Calculated properties

| Crystal | Space group | Case | Theory | Result |
|---|---|---|---|---|
| Ba₂TiSnO₆ | P4/mmm, tetragonal | at 8 gigapascals | DFT-PBEsol | atomic volume 12.7 A^3/atom |
| SiGe3O8 | Pmmm | - | DFT-PBE | relative energy E_rel (reference: Immm ordering) 8.703 meV per atom |
| Sr3GaPO7 | P63mc | - | DFT-PBE | theoretical density 3.958 g cm⁻³; average nearest-neighbor distance ⟨d_NN⟩ 1.840 angstrom; cell parameter a 5.817 angstrom; c-axis length 13.62 angstrom; d_avg (Sr site to first-shell neighbours) 2.557 angstrom |
| MnFe₂ | C2/m, monoclinic | +2.4% uniaxial deformation along [001] | DFT-PBEsol | cell parameter a 7.791 angstrom; lattice constant b 3.412 angstrom; c-axis length 2.521 angstrom; theoretical density 8.669 g cm⁻³; average nearest-neighbor distance ⟨d_NN⟩ 2.429 angstrom; distance from manganese to the closest atom in its first coordination shell 2.457 angstrom |
| HfZrGe₂O₈ | Pmmm, orthorhombic | - | HSEsol | computed lowest direct bandgap 2.504 eV |
| Co₆GaAl | P4/mmm, tetragonal | at 1.5 gigapascals | PW91 | average DOS within approximately ±0.2 eV of the Fermi level 1.542 states/eV per atom; spin polarization near the Fermi level -79.52 %; largest local spin magnetic moment μ_spin 1.362 Bohr magnetons |
| V3SbO6 | R3 | - | PBE+U | atomic volume 11.7 A^3/atom |
| La2FeAlO6 | R-3 | +1.6% biaxial strain in the (0001) plane, other dimensions held | DFT-PBEsol | average in-plane stress (σ_xx + σ_yy)/2 (tensile > 0) 6.826 GPa |
| Na3ScI6 | Fm-3m | at 4.5 GPa | DFT-PBEsol | computed E_gap 1.91 eV |
| CaFCl | P6₃/mmc, hexagonal | (112̄0) in-plane biaxial strain of +2% | PBE+D3(BJ) | total energy per atom referenced to zero strain 2.967 meV per atom; average in-plane stress (σ_xx + σ_yy)/2 (tensile > 0) 1.215 GPa |
| Co₄TlGaO₇ | P6₃/mmc, hexagonal | - | DFT-r2SCAN | largest local spin magnetic moment μ_spin 2.630 Bohr magnetons |
| SrCa₂Cr₆Ge₆ | Immm, orthorhombic | - | DFT-PBE | largest local spin magnetic moment μ_spin 2.730 Bohr magnetons |